Simulation summary

Task: estimate the DFT-PBEsol result for the sodium gallium sulfide NaGaS$_{2}$ (space group I-42d).
Answer: electron effective mass m* 0.27 m_0

Q: What does BEEF-vdW give for the lutetium palladium zinc oxide Lu$_{2}$PdZnO$_{6}$ (space group R-3)?
A: The electron effective mass m* is 2.36 m_0.

Task: estimate the BLYP+U result for KTiF5 (space group Immm) (remark: doubtful).
Answer: electron effective mass m* 5.55 m_0

Task: estimate the DFT-PBEsol result for SnGe$_{3}$RuP$_{4}$ (space group P1).
Answer: electron effective mass m* 0.20 m_0

Task: estimate the DFT-PBEsol result for Li3H3ICl2Br3 (space group Cm) (remark: doubtful).
Answer: electron effective mass m* 0.40 m_0

Q: What does rev-vdW-DF2 give for Au$_{4}$H$_{4}$SeS$_{3}$ (space group Cm)?
A: The electron effective mass m* is 0.43 m_0.

Task: estimate the DFT-r2SCAN result for Ga5AlSb6 (space group P31m).
Answer: electron effective mass m* 0.05 m_0

Task: estimate the DFT-PBEsol result for CaPbWO6 (space group P312).
Answer: electron effective mass m* 0.48 m_0